DFT results

When an ordered monolayer of the carboxylic acid C13H10O2 (R-COOH → RCOO* + H*, R = biphenyl-4-yl, H* on a surface anion) on clean AlN(10-10) surface (1-molecule cell, 3.24 molecules/nm²) is calculated with r2SCAN+rVV10 on rev-vdW-DF2 geometries (remark: this kind of calculation missed its lab check; such changes were mostly too negative), the change in work function on coating (the step in the vacuum level, with no band bending) is -1.84 eV.